DFT results

Q: What does r²SCAN+D4 give for orthorhombic P4Se2S2 (Cmc21)?
A: The formation energy is -0.07 eV atom⁻¹.

Q: What does r²SCAN+D4 give for (PBrCl2)(POCl3) (P-1)?
A: The formation energy is -1.01 eV atom⁻¹.

Task: estimate the r²SCAN+U+rVV10 result for double perovskite Y2CoMnO6.
Answer: formation energy -2.88 eV atom⁻¹

Task: estimate the r2SCAN result for orthorhombic Lu2PtSi (Amm2).
Answer: formation energy -1.11 eV atom⁻¹

Q: What does PBE give for hexagonal ScReC2 (P63/mmc)?
A: The formation energy is -0.35 eV atom⁻¹.

Task: estimate the r²SCAN+D4 result for monoclinic NbBr5 (C2/m).
Answer: formation energy -1.02 eV atom⁻¹
Experiment gives NbBr5 (phase not stated) a formation enthalpy of -556.5 kJ/mol (298 K).

Task: estimate the r2SCAN result for rhombohedral TlFeF6 (R-3).
Answer: formation energy -2.29 eV atom⁻¹

Task: estimate the r2SCAN result for orthorhombic TaIrGe (Pnma).
Answer: formation energy -0.50 eV atom⁻¹

Q: What does r2SCAN give for UNpReB6 (Pbam)?
A: The formation energy is -0.61 eV atom⁻¹.

Task: estimate the r2SCAN result for Co5Ni3 (P4/mmm).
Answer: formation energy 0.00 eV atom⁻¹

Q: What does r²SCAN+rVV10 give for triclinic LiTi2Cl6 (P-1)?
A: The formation energy is -1.98 eV atom⁻¹.

Q: What does PBE give for GdMgNiSn (F-43m)?
A: The formation energy is -0.29 eV atom⁻¹.

Task: estimate the r²SCAN+U result for MnFe2O2F4 (P-421m).
Answer: formation energy -2.35 eV atom⁻¹

Task: estimate the r2SCAN result for hexagonal NbRe6B3 (P63mc).
Answer: formation energy -0.31 eV atom⁻¹

Task: estimate the r²SCANh result for monoclinic KAgC2O5 (P21).
Answer: formation energy -1.36 eV atom⁻¹

Q: What does r²SCAN+U+rVV10 give for monoclinic SrCrTeO6 (C2/c)?
A: The formation energy is -2.08 eV atom⁻¹.

Task: estimate the r2SCAN result for rhombohedral KMnRhS3 (R3m).
Answer: formation energy -1.00 eV atom⁻¹

Task: estimate the r²SCAN+rVV10 result for rhombohedral LiPbF3 (R3c).
Answer: formation energy -2.83 eV atom⁻¹

Task: estimate the r²SCAN+D4 result for triclinic Bi2AlTe2Br5 (P-1).
Answer: formation energy -0.82 eV atom⁻¹

Q: What does r2SCAN give for monoclinic K5Na7O6 (C2)?
A: The formation energy is -1.22 eV atom⁻¹.

Task: estimate the HSE06+D3 result for Cu2PdI4 (P-1) (no spin).
Answer: formation energy -0.24 eV atom⁻¹

Q: What does r²SCAN+D4 give for triclinic As3PO2S4 (P-1)?
A: The formation energy is -0.65 eV atom⁻¹.

Q: What does HSEsol give for tetragonal CdZnSiTe4 (I-4)?
A: The formation energy is -0.35 eV atom⁻¹.

Q: What does r²SCAN+U give for rhombohedral Sr2MnUO6 (R-3)?
A: The formation energy is -3.10 eV atom⁻¹.